compound  space group  case  method  E_form [eV per atom]
orthorhombic AsCsMn4S3  Cmcm, no. 63  -  HSE06  -1.0
ScAl3O6  Pna21  -  r2SCAN  -3.4
trigonal Ga2RhV  P-3m1, no. 164  -  r2SCAN  -0.5
orthorhombic B2NTi4  Pmn21, no. 31  -  r2SCAN  -1.1
tetragonal Bi2SiTa3  P4/nmm, no. 129  -  r²SCAN+rVV10  0.0
Ba3Bi2Se6  R-3m  no spin  r2SCAN  -1.4
monoclinic Be2Cu2O5  C2, no. 5  -  r2SCAN  -1.6
cubic PPa  Fm-3m, no. 225  -  r2SCAN  -1.5
L11 CuPt  R-3m, no. 166  -  r2SCAN  -0.2
hexagonal CsFe2O4  P6322, no. 182  -  r²SCAN+U  -1.5
PdCu2Sb2  P21/m  -  PBEsol  -0.2
tetragonal CGaTa  P4/nmm, no. 129  -  r2SCAN  -0.4
YSc2Ge  Cmcm  -  r2SCAN  -0.6
monoclinic O3SScTa  P2/c, no. 13  -  r²SCAN+rVV10  -3.0
orthorhombic Hf3Si5  Cmcm, no. 63  -  r2SCAN  -0.6
Y2TiN2  P-3m1  -  r2SCAN  -1.4
Au4ZrO4  P1  -  r2SCAN  -1.2
trigonal Bi2GeMg  P3m1, no. 156  -  r²SCAN+rVV10  -0.1
orthorhombic AlBCo  Pmmn, no. 59  -  r2SCAN  -0.3
orthorhombic Ni3P4W  Pca21, no. 29  -  r²SCAN+rVV10  -0.4
Fe2Ru3IrSn2  Pn-3m  -  r2SCAN  -0.1
hexagonal Ge3MoN3  P-62m, no. 189  -  r2SCAN  -0.1
LiLuScTaO6  Pc  -  r2SCAN  -3.4
CaAlGe3  P-3m1  -  r2SCAN  -0.4
orthorhombic I6MgTe2  Fddd, no. 70  -  r²SCAN+rVV10  -0.3
rhombohedral Ca2Cu3Mn3O24Tc6Ti2  R-3, no. 148  -  r²SCAN+U  -2.1
Cu2ZrRuO6  P1  -  r2SCAN  -1.7
Cs4Mn3(AsF6)F9  Pmmn  -  r²SCAN+U  -2.9
orthorhombic GeO3Ti2  Cmc21, no. 36  -  r²SCAN+U  -2.6
monoclinic B16Ba3O8  C2, no. 5  -  r2SCAN  -1.6
orthorhombic CCu2Se3  Imma, no. 74  -  r²SCAN+rVV10  0.2
trigonal O6Re2Tc  P-31m, no. 162  -  r2SCAN  -1.6